Calculated properties

formula; case; functional; remark; electron affinity [eV]
Zr2S3Se; sheet, +0.8% biaxial strain in its plane; LDA+SOC; -; 6.04
Ge2 S5 Sb1 Sc1; sheet, biaxial in-plane strain ε = +1%; TPSS; doubtful; 5.67